First-principles data

Formula, Symmetry, Functional, "Calculated direct gap Eg,dir [eV]"
TlK₂Cl₃, Immm, r2SCAN-L, 4.253